Calculations on a substitutional Bi impurity at the Pb site in NbAlPb2O6 (Fm-3m) (1/8 substitution) with AM05 yield a net spin magnetic moment per cell of 0.924 μB and a largest atomic spin magnetic moment of 0.586 μB.
Calculations on IrCo2Ni2Al5 (P4mm) with DFT (PBEsol) (remark: without LO-TO splitting) yield a highest Γ-point phonon frequency of 421 cm^-1.